Computed values

According to GFN1-xTB (tight binding), 1T-NbS2 in P-3m1, #164 (-0.5% uniaxial strain along [0001]) (remark: doubtful: it relaxed to a cell whose proportions differ from the given one's by over 8%) has a volume of 15 Å³ per atom.
At the hybrid DFT (HSE06) level, Cs2SnCl4I2 in I4/mmm shows a calculated smallest direct gap of 2.345 eV and a median energy of the optical transitions of 8.989 eV.